Computed values

crystal & space group & case & theory & remark & mass-weighted lattice relaxation ΔQ between the -2 and -3 charge states [amu^½ Å] & largest shift in atomic position between the relaxed -2 and -3 charge states [Å] \\
\hline
monoclinic HfO2 & P21/c & Ca on Hf's site next to interstitial F, net spin 1 μB at charge -2 and 0 μB at charge -3, in a metastable form at charge -2 & DFT (r2SCAN) & one charge is never the lowest (negative U) & 3.33 & 0.21 \\